Simulation summary

At the SevenNet-l3i5 (machine-learned potential) level, TiZrBa2O6 (I4/mmm, no. 139) shows an atomic volume of 14.2 Å³ per atom.